Computed values

Compound, Functional, Remark, Result
the reaction Mo(NH)Br* + H* → Mo(NH)* + HBr* on Mo/N-terminated β-Mo2N(001), harmonic transition-state theory on RPBE//rev-vdW-DF2, "probably too high; only an estimate, as no saddle converged", "log10 of the forward rate constant in s⁻¹ (200 °C, per site at unit coverages) -15.4; log10 of the forward rate constant in s⁻¹ (300 °C, per site at unit coverages) -10.1; log10 of the forward rate constant in s⁻¹ (400 °C, per site at unit coverages) -6.4"
elementary step CH2NH2* + * → CH2* + NH2* on W(110), harmonic transition-state theory on RPBE//rev-vdW-DF2, -, "log10 of the forward rate constant in s⁻¹ (200 °C) 6.2; log10 of the forward rate constant in s⁻¹ (300 °C) 7.5; log10 of the forward rate constant in s⁻¹ (400 °C) 8.4; log10 of the backward rate constant in s⁻¹ (300 °C, per site at unit coverages) -2.5"